DFT results

Q: What does r2SCAN+SOC give for the (001) surface of PtCu4 (I4/m) (7.4 Å film)?
A: The average DOS within approximately ±0.2 eV of the Fermi level is 0.342 states/eV per atom.

Task: estimate the r²SCAN result for Au₅Sc(101̄0) surface (No. 189) (8.6 Å thick layer).
Answer: average DOS within approximately ±0.2 eV of the Fermi level 0.335 states/eV per atom

Q: What does DFT-LDA give for VMoC₂(101̄0) surface (No. 164) (12.4 Å thick layer)?
A: The average DOS within approximately ±0.2 eV of the Fermi level is 0.615 states/eV per atom.

Task: estimate the HSE result for Ti₂CoS₄(0 0 1) surface (No. 12) (5.1 Å thick layer).
Answer: average DOS within approximately ±0.2 eV of the Fermi level 0.305 states/eV per atom

Q: What does vdW-DF2 give for VCr7 (I4/mmm)?
A: The average DOS within approximately ±0.2 eV of the Fermi level is 0.641 states/eV per atom.

Q: What does GGA-PBEsol give for BiYLa(0 0 1) surface (No. 139) (8.9 Å thick layer)?
A: The average DOS within approximately ±0.2 eV of the Fermi level is 0.992 states/eV per atom.

Task: estimate the r²SCAN result for a (001) film of Ir2O2F3 (about 11 Å thick (on the ordered crystal's own axes), with Cl for the outermost F) (remark: doubtful: the cells may be in different spin or electronic states, so their differences needn't come from the stated change).
Answer: average DOS within approximately ±0.2 eV of the Fermi level 0.323 states/eV per atom

Q: What does optB88-vdW give for an atomically thin sheet of Nb₂CuSe₆ (No. 12) (thickness of 2 layers)?
A: The average DOS within approximately ±0.2 eV of the Fermi level is 0.368 states/eV per atom.